First-principles data

r2SCAN+rVV10 run on hexagonal Ta2AlC(0001) on cubic CaS(100) (remark: this method failed a lab check: work of separation) finished: work of separation W_sep = 1.33 J/m2
r2SCAN+rVV10 run on cementite-type Cr3C(001) on cubic LaSn3(100) finished: work of separation W_sep = 3.37 J/m2, smallest cross-interface atomic separation = 2.60 Å, contact potential difference = -0.0413 eV
r2SCAN+rVV10 run on rhombohedral Sb2Te3(0001) on rhombohedral RbErO2(0001), lattice match 2 finished: work of separation W_sep = 0.373 J/m2, smallest cross-interface atomic separation = 3.55 Å, interfacial dipole = 3.28 eV
r2SCAN+rVV10 run on bcc Ta(110) on cubic LaMg(110) finished: work of separation W_sep = 2.69 J/m2, smallest cross-interface atomic separation = 2.90 Å, contact potential difference = 1.64 eV
r2SCAN+rVV10 run on orthorhombic Gd3NbO7(010) on cubic RbCl(100) finished: work of separation W_sep = 0.532 J/m2, smallest cross-interface atomic separation = 2.75 Å, interfacial dipole = 0.425 eV
r2SCAN+rVV10 run on Fm-3m Rh(110) on Pm-3m YMg(110) finished: work of separation W_sep = 4.43 J/m2, smallest cross-interface atomic separation = 2.62 Å, contact potential difference = 0.776 eV
r2SCAN+rVV10 run on hcp Os(0001) on monoclinic SrSiO3(10-1) (remark: this method failed a lab check: work of separation) finished: work of separation W_sep = 0.942 J/m2
r2SCAN+rVV10 run on Fm-3m Pb(110) on Fddd SrN6(011) (remark: this method failed a lab check: work of separation) finished: work of separation W_sep = 0.247 J/m2
r2SCAN+rVV10 run on rhombohedral GeSb2Te4(0001) on hexagonal WS2(0001) finished: work of separation W_sep = 0.279 J/m2, smallest cross-interface atomic separation = 3.49 Å, interfacial dipole = -0.0765 eV
r2SCAN+rVV10 run on cubic PbSe(100) on cubic ScPdSb(100), lattice match 3 finished: work of separation W_sep = 1.41 J/m2, smallest cross-interface atomic separation = 2.71 Å, interfacial dipole = -0.132 eV
r2SCAN+rVV10 run on trigonal ThCu2P2(0001) on tetragonal Ag2BaGeS4(100) finished: work of separation W_sep = 0.604 J/m2, smallest cross-interface atomic separation = 2.31 Å, interfacial dipole = 0.212 eV
r2SCAN+rVV10 run on Ir(111) on Al2O3(01−12) (corundum structure) (remark: this method failed a lab check: a work of adhesion's change between two substrates) finished: work of separation W_sep = 1.38 J/m2, work of adhesion (limited to the metal's work of cohesion) = 1.38 J/m2, Young–Dupré contact angle = 122 °
r2SCAN+rVV10 run on CsCl-type NdZn(110) on tetragonal Zr3GeO8(001), lattice match 2 (remark: this method failed a lab check: work of separation) finished: work of separation W_sep = 2.27 J/m2
r2SCAN+rVV10 run on P-6m2 GaSe(0001) on R-3m NaScO2(0001) finished: work of separation W_sep = 0.281 J/m2, smallest cross-interface atomic separation = 3.11 Å, interfacial dipole = 1.64 eV
r2SCAN+rVV10 run on body-centered tetragonal In(001) on CsCl-type NdZn(100), lattice match 2 finished: work of separation W_sep = 2.05 J/m2, smallest cross-interface atomic separation = 3.27 Å, contact potential difference = 0.854 eV
r2SCAN+rVV10 run on rhombohedral GeSb2Te4(0001) on orthorhombic Ta3N5(001) finished: work of separation W_sep = 0.598 J/m2, smallest cross-interface atomic separation = 2.95 Å, interfacial dipole = -0.349 eV